First-principles data

Ag$_{6}$MgF$_{12}$ [R$\bar{3}$]; r2SCAN; density 5.58 g/cm3
In$_{9}$Sn$_{2}$Bi [P4/mmm]; r2SCAN; density 7.52 g/cm3
Ca$_{2}$Ag$_{2}$IrO$_{6}$ [C2/m]; r2SCAN; density 5.45 g/cm3
TiRhPtCu [F-43m]; r2SCAN; density 12.2 g/cm3
AgBiSeS [P6$_{3}$mc]; r2SCAN+rVV10; density 6.89 g/cm3
SrNbF$_{6}$ [C2]; r2SCAN; density 3.58 g/cm3
Zn$_{8}$Al [I4/mmm]; r2SCAN; density 6.77 g/cm3
La$_{3}$Pd$_{6}$Zn$_{2}$Al [P$\bar{3}$m1]; r2SCAN; density 8.09 g/cm3
Cu$_{2}$CdO$_{4}$ [I4$_{1}$/amd]; r2SCAN (remark: elastically unstable); density 5.88 g/cm3
Ba$_{2}$HfNbN$_{4}$ [P4mm]; r2SCAN (remark: elastically unstable); density 7.15 g/cm3
C14 Laves phase NbCo$_{2}$; r2SCAN; density 8.91 g/cm3
Ag$_{2}$SbTe [Amm2]; r2SCAN; density 8.05 g/cm3